First-principles data

## SrCuInSe$_{3}$ (P2$_{1}$/m), (0 1 0) surface plane, 10.1 Å thin film
rMS-RPBEl results
ionization potential: 4.83 eV